Simulation summary

TaNbN (space group P-3m1, No. 164) | DFT-PBEsol | density of states within about 0.2 eV of the Fermi energy 0.396 states/eV per atom | Hill-averaged shear modulus GH 127.3 GPa | Young's modulus E in the Hill approximation 330.1 GPa | C11 459.6 GPa | C12 128.5 GPa | C13 203.4 GPa
La2PdSi3 (space group P6/mmm) | DFT (r2SCAN) | lattice constant a 8.319 Å | c 4.411 Å
InBi4Se7 (space group P-3m1, No. 164), neutral Bi vacancy (V(Bi)) (site 2 of 2), pure-element reservoirs, 36-atom supercell | PBEsol+D3(BJ) (remark: doubtful: it includes the strain energy of another functional's geometry) | E_form 3.2 eV
(001)-oriented Ba2MoO4 surface (space group I4/mmm, No. 139), 13.5 Å thick film | DFT (LDA) | density of states within about 0.2 eV of the Fermi energy 0.453 states/eV per atom
CaNiIn2 (space group Cmcm), (001) surface, 7.5 Å film | AM05 (remark: doubtful) | density of states within about 0.2 eV of the Fermi energy 0.633 states/eV per atom
alpha-elemental bismuth, substitutional Sn impurity (Sn(Bi)), site fraction 1/32 | DFT (LDA) (remark: doubtful) | density of states within about 0.4 eV of the Fermi energy 0.288 states/eV per atom
(110)-oriented CrTiZrN3 surface (space group I4mm, No. 107), 8.7 Å thick film | DFT (LDA) | work function Φ 3.1 eV
Ag3PSe4 (space group I-42m), Au substituting for Ag (site 1 of 2), 1 in 12 | DFT (r2SCAN) | lattice constant a 5.934 Å | c 11.38 Å | ⟨dNN⟩ (dopant site, 4-fold coordination) 2.663 Å | per-atom volume change ΔV/V0 -0.274 %